Computed values

According to harmonic transition-state theory on RPBE//rev-vdW-DF2, *CH2CHNCH2 → *CH2CHNCH + *H on NiAl(100) (Al-terminated) has a log10 k_fwd (s⁻¹) at 200 °C of 2.9, a log10 k_fwd (s⁻¹) at 300 °C of 4.7, a log10 k_fwd (s⁻¹) at 400 °C of 5.9, a log10 of the reverse rate constant in s⁻¹ at 300 °C, per site at unit coverages of 7.2 and a log10 of the fraction of gas-phase collisions with the surface that lead to reaction at 300 °C of 0.0.
At the ωB97M-V without VV10//ωB97X-D3(BJ) level, gaseous SePhCl (name: chloro(phenyl)selenium) shows a net dipole moment of 2.85 D.
According to r²SCAN with HSE06 band edges, calcium replacing aluminum (CaAl) in ordered Sc0.125Al0.875N [No. 8] (an ordered alloy, on the 2a site with 4 N neighbours at a mean 1.91 Å) (remark: a further charge may be stable; this method missed its lab check) has a most positive stable charge state of 0.00 e and a minimum stable charge state of -1 e.
According to RPBE//rev-vdW-DF2, the reaction WO2F2* → WO2F* + F* on Si-terminated tetragonal WSi2(112) precovered with 4.8 O per nm² (1.24 nm² cell) (remark: the surface itself rearranges; the barrier may be too high, as the path starts above the reactants' lowest state; the saddle has no imaginary mode on a rigid slab) has a forward barrier E_a,fwd, referenced to the adsorbed reactant of 0.55 eV and a reverse E_a relative to isolated adsorbed products of 0.96 eV.
According to HSE06 hybrid DFT, the nitrogen-nitrogen pair (NO–NO) in anatase TiO2 [No. 141] (charge +1, spin 1/2, about Cs symmetry, nucleus: O with 3 Ti at 1.84 to 1.95 Å, 2.63 Å from the atom with the most spin) (remark: this charge is never the stable one) has an a_iso(¹⁷O) of -0.51 MHz, an electron–nuclear dipolar coupling constant T for ¹⁷O (A∥ = A_iso + 2T) of -1.33 MHz, a C_Q(¹⁷O) of -1.01 MHz, a η of 0.61, a site spin magnetisation (Voronoi-cell integration) of 0.008 electrons and a p-orbital spin population in the atom's PAW sphere of 0.005 electrons.
At the LAK with a full core hole on r²SCAN geometries level, an O atom (neighbours In at 2.06 Å (which has 4 O), In at 2.21 Å (6 O), In at 2.24 Å (5 O), In at 2.25 Å (6 O); 2.52 Å from the defect) at an O vacancy (charge +2; the missing O was bonded to 3 In and 1 Zn; nearest metals Zn at 2.2 Å, In at 2.4 Å, In at 2.5 Å, In at 2.6 Å and In at 3.0 Å) in amorphous InGaZnO_x (In/Ga/Zn molar ratio 5/1/3) (1 eV broadening, energy scale calibrated to ZnO's measured peak) (remark: such values missed their lab check; a learned potential made the glass) shows an oxygen K-edge XAS onset (0.25 Mb cross-section threshold) of 531.27 eV, an absorption-weighted mean photon energy ⟨E⟩ at the O K edge from 528 to 548 eV of 538.42 eV, a X-ray absorption peak energy E_p (O K edge, 1st of 4 peaks) of 533.1 eV, an E_peak (O K-edge XAS, 2nd of 4 peaks) of 537.6 eV, an O K-edge XANES peak position (peak 3 of 4) of 540.6 eV and a location of the 4th of 4 maxima in the O K-edge absorption cross-section of 546.5 eV.
At the r²SCAN-D4//ωB97X-D3(BJ) level, the gas-phase dissociative ionization e⁻ + TaCl4(Me-amd) → TaCl3(Me-amd)⁺ + Cl + 2 e⁻ (Me-amd: N,N'-dimethylacetamidinato) (remark: not checked against measurements) shows a thermodynamic threshold (T = 0 K) of 9.84 eV.
At the PBEsol on r²SCAN geometries level, beryllium in place of an tantalum atom in amorphous Ta50N32O18 (mean over sites) (remark: not checked against measurements; a learned potential made the glass) shows an energy of substitution with Be and Ta chemical potentials taken from the bulk elements of 0.40 eV.